Computed values

| formula | space group | case | theory | remark | result |
|---|---|---|---|---|---|
| Ba-Ca-Pd compound BaCa3Pd | P63/mmc | (10-10) surface, 7.0 Å film | r2SCAN | - | workfunction 2.59 eV |
| Sr-Mg-La-In compound SrMgLaIn | F-43m | (110) surface, 14.0 Å film | r2SCAN | - | average nearest-neighbor distance 3.367 Å; vertical distance between the film's topmost and bottommost nuclei 11.97 Å; min. internuclear distance 3.268 Å |
| Y2ScIn2 | P4/mbm | - | r2SCAN+D3(BJ) | - | ΔHf -0.56 eV per atom |
| Zr-Ta-Mo compound ZrTa5Mo6 | C2/m | neutral point defect Zr_Mo (14-fold site), 24-atom cell | r2SCAN | - | max. displacement of host atoms 0.086 Å |
| lanthanum cobalt carbide (LaCoC) | P21/c | (010) surface, 12.5 Å film | r2SCAN | - | average nearest-neighbor distance 2.076 Å; vertical distance between the film's topmost and bottommost nuclei 11.40 Å; min. internuclear distance 1.776 Å |
| sodium silver chloride (Na2AgCl3) | I4/mmm | - | AM05 | - | ΔHf -1.38 eV per atom |
| niobium iron arsenide (Nb6FeAs2) | P-62m | (10-10) surface, 6.1 Å film | r2SCAN+rVV10 | - | computed electronic band gap 0.00 eV |
| hafnium tantalum germanide (HfTaGe) | I4/mmm | point defect Pb_Ge, 1 in 10 | HSE06 | - | substitution energy 2.19 eV |
| Ga3Al2P2As3 | Cm | Pb substituting for Al (site 2 of 2), 1 in 6 | PET-OMat-S+D3(BJ) (machine-learned potential) | - | substitution energy 1.94 eV |
| NbCo2 | Fd-3m | Na substituting for Nb, 1 in 8 | HSE06 | doubtful: it includes the strain energy of another functional's geometry | substitution energy -7.29 eV |
| gadolinium cobalt lead silicide (Gd2Co2Pb5Si) | Amm2 | - | PBEsol | - | V/N 23.3 Å^3/atom |
| In2BSb3 | I-4m2 | point defect S_Sb (next to 2 B), 1 in 15 | LDA | doubtful: a missing or small moment may come from starting with too little spin, or none | density of states within about 0.4 eV of the Fermi energy 0.173 states/eV per atom |
| Au-In-Sn compound AuInSn | P42/mmc | point defect Al_Sn, 1 in 8 | optB88-vdW | - | density of states within about 0.4 eV of the Fermi energy 0.362 states/eV per atom |
| Pb3Cd3S5Se | P1 | neutral point defect V_Cd (site 2 of 3), 24-atom cell, from the pure elements | HSE06 | doubtful: it includes the strain energy of another functional's geometry | formation energy 2.54 eV |
| Ni-Cu compound Ni7Cu3 | C2/m | (100) surface, 12.3 Å film | HSE06 | - | computed electronic band gap 0.00 eV |
| Pt-Ni compound Pt3Ni5 | Cmmm | - | PBEsol+DMFT | - | maximum dynamically screened moment of a d shell in the paramagnetic state 0.350 Bohr magnetons; highest instantaneous on-site magnetic moment of the d electrons 1.067 Bohr magnetons |
| In-Ga-Sn compound InGa2Sn | P4/nmm | (101) surface, 4.1 Å film | PBEsol | - | workfunction 4.30 eV |
| Mg-Y-Sc-Pd compound MgYScPd3 | I4/mmm | - | r2SCAN | - | bulk elastic modulus 103 GPa |
| Au-Ag-Zn compound Au2Ag5Zn4 | C2/m | point defect Ga_Zn (next to 7 Ag, 2 Au and 3 Zn), 1 in 12 | r2SCAN | - | density of states within about 0.4 eV of the Fermi energy 0.223 states/eV per atom |
| zinc copper chromium selenide (ZnCuCr4Se8) | F-43m | - | PET-OMat-S (machine-learned potential) | - | ΔHf -0.54 eV per atom |
| Ba2CuO3 | Immm | Pd substituting for Cu, 1 in 5 | PBEsol | - | substitution energy -0.22 eV |
| B20 nickel monosilicide | P213 | point defect Li_Ni, 1 in 16 | MACE-MPA-0 (machine-learned potential) | - | substitution energy 1.07 eV |
| Ti-W-Co-Pt compound TiWCoPt | Pmmm | point defect Ta_Ti, 1 in 8 | optB88-vdW | doubtful: it includes the strain energy of another functional's geometry | substitution energy 0.28 eV |
| Mg3Zn4O7 | Imm2 | neutral O vacancy (site 3 of 4), 28-atom cell | MS1 | - | computed widest DOS gap near the Fermi level EF 1.746 eV; computed gap between the highest occupied and lowest unoccupied levels 1.746 eV |
| MgAl2TiO6 | R3 | S substituting for O (site 1 of 2), 1 in 24 | r2SCAN | doubtful: the cell isn't fully relaxed | substitution energy 5.52 eV |
| Co-Cu-Al compound CoCu4Al5 | C2/m | (010) surface, 6.0 Å film | HISS | doubtful: it includes the strain energy of another functional's geometry | E_surf 1.64 J/m^2 |
| Sc-Zr-Al compound Sc9ZrAl2 | P4/mmm | - | PBEsol | - | density of states within about 0.4 eV of the Fermi energy 1.283 states/eV per atom |
| hafnium niobium molybdenum oxide (HfNb2MoO6) | R3 | - | SCAN+rVV10 | - | density of states within about 0.4 eV of the Fermi energy 0.551 states/eV per atom |
| strontium tin lead oxide (Sr8SnPbO12) | R-3 | - | MS2 | - | V/N 15.8 Å^3/atom |
| WAl12 | Im-3 | V substituting for W, 1 in 4 | optB88-vdW | doubtful: it includes the strain energy of another functional's geometry | substitution energy 0.07 eV |
| L12 CrNi3 | Pm-3m | neutral Cr-on-Ni antisite, 32-atom cell | PBEsol | doubtful | density of states within about 0.4 eV of the Fermi energy 1.233 states/eV per atom; spin polarisation in the vicinity of the Fermi level 56.63 %; cell spin magnetic moment 13.71 Bohr magnetons; maximum local spin moment 1.887 Bohr magnetons |
| cobalt gallium germanide (CoGaGe) | F-43m | - | PET-OMat-S (machine-learned potential) | - | ΔHf -0.16 eV per atom |